[rev-vdW-DF2] TiNbWAl (space group P4mm), (110) face, film 4.6 angstroms in thickness: density of states N(E) averaged over approximately EF ± 0.2 eV = 1.237 states/eV per atom
[MS0] NbW2Mo (space group Immm), (010) face, film 9.0 angstroms in thickness: density of states N(E) averaged over approximately EF ± 0.2 eV = 0.668 states/eV per atom
[r2SCAN+SOC] ZrNb3C3 (space group R3m), (11-20) surface, 4.7 Å film: density of states N(E) averaged over approximately EF ± 0.2 eV = 0.629 states/eV per atom
[r2SCAN+SOC] TiMoC (space group R3m), (11-20) surface, 6.0 Å film: density of states N(E) averaged over approximately EF ± 0.2 eV = 0.822 states/eV per atom
[HSE06] HfZr2N (space group R-3m), (11-20) surface, 4.8 Å film: density of states N(E) averaged over approximately EF ± 0.2 eV = 0.645 states/eV per atom
[LDA] NiZnAs (space group P4/nmm), (001) face, film 22.1 angstroms in thickness: density of states N(E) averaged over approximately EF ± 0.2 eV = 0.502 states/eV per atom
[PBEsol] HfCoGe2 (space group P4/nmm), (101) face, film 10.4 angstroms in thickness: density of states N(E) averaged over approximately EF ± 0.2 eV = 0.649 states/eV per atom
[HSE06] IrRh3Cu3 (space group P63/m), (0001) surface, 10.8 Å film: density of states N(E) averaged over approximately EF ± 0.2 eV = 0.663 states/eV per atom
[PBEsol] BaCuSi (space group P4/nmm): density of states N(E) averaged over approximately EF ± 0.2 eV = 0.553 states/eV per atom, G_VRH = 13.71 GPa, Hill-averaged Young's modulus = 33.64 GPa, elastic stiffness c11 = 89.65 GPa, elastic stiffness c12 = 0.70 GPa, elastic stiffness c13 = 9.19 GPa
[BEEF-vdW] V2Mo, slab cut parallel to the (110) plane, ca. 11 Å thick, outermost vanadium exchanged for silicon: density of states N(E) averaged over approximately EF ± 0.2 eV = 0.766 states/eV per atom
[r2SCAN] NiAu2 (space group C2/m), (001) face, film 13.4 angstroms in thickness: density of states N(E) averaged over approximately EF ± 0.2 eV = 0.598 states/eV per atom, spin polarization near the Fermi level = -47.20 %, highest spin moment of any atom = 0.662 μ_B
[rVV10] Nb3Br8 (space group P-3m1), sheet, 2 layers: density of states N(E) averaged over approximately EF ± 0.2 eV = 0.490 states/eV per atom
[PBEsol] FePt2Ni (space group I-4m2), (100) face, film 3.7 angstroms in thickness: density of states N(E) averaged over approximately EF ± 0.2 eV = 1.099 states/eV per atom, highest spin moment of any atom = 3.204 μ_B
[HSE06] Sc2Cu2Sn (space group P4/mbm), (100) surface, 7.1 Å film (remark: doubtful): density of states N(E) averaged over approximately EF ± 0.2 eV = 0.543 states/eV per atom
[r2SCAN] ThPtAl (space group P-62m), (10-10) surface, 12.5 Å film: density of states N(E) averaged over approximately EF ± 0.2 eV = 0.625 states/eV per atom
[HSE06] scandium monotelluride (space group P4/nmm): density of states N(E) averaged over approximately EF ± 0.2 eV = 0.507 states/eV per atom, mean Fermi velocity ⟨vF⟩ = 4.619 10⁵ m/s